First-principles data

non-crystalline GeSe, reaction Ge-Ge + H2 → Ge-H + H-Ge of one molecule with one Ge-Ge bond, at one 2.65 Å bond picked for a low transition state, with the attacked Ge bonded to 2 Se and 2 Ge, and the leaving Ge to 2 Se and 2 Ge at angles of 92°, 114° and 116° to the bond, in the product
functional: r2SCAN+rVV10
remark: a learned potential made the glass
Bader charge on the attacked Ge atom: 0.81 e
q_Bader(leaving Ge): 0.68 e
Bader charge on the attacking H atom of the molecule: -0.26 e
Bader charge of the transferred hydrogen: -0.33 e

non-crystalline GeS₂, reaction Ge-S + HBr → Ge-Br + H-S of one molecule with one Ge-S bond, at one 2.35 Å bond picked for a low transition state, with the attacked Ge bonded to 2 S, and the leaving S to 2 Ge at an angle of 83° to the bond, before the molecule comes
functional: r2SCAN+rVV10
remark: a learned potential made the glass
Bader charge on the attacked Ge atom: 0.88 e
q_Bader(leaving S): -0.76 e

amorphous GeSe2, reaction Ge-Se + NH3 → Ge-NH2 + H-Se of one molecule with one Ge-Se bond, at one 2.38 Å bond picked as typical, with the attacked Ge bonded to 4 Se, and the leaving Se to 2 Ge at an angle of 80° to the bond, in the product
functional: r2SCAN+rVV10
remark: a learned potential made the glass
Bader charge on the attacked Ge atom: 1.31 e
q_Bader(leaving Se): -0.12 e
partial charge (Bader) on the molecule's N: -1.32 e
Bader charge of the transferred hydrogen: -0.05 e